{"formula": "clean W(110)", "case": "surface W atom (bonded to 10 W, and to Hf of the adsorbate; level with the adsorbate-free surface's top heavy atom) beside the adsorbed product of the step HfCl4 → HfCl3* + Cl*, θ = 0.88 nm⁻²", "xc": "r2SCAN on r2SCAN+rVV10 geometries", "remark": "the product may have lower forms", "ground-state QTAIM charge of W [e]": -0.29, "final-state partial charge on W from Bader analysis, including the charge of the core hole [e]": -0.91}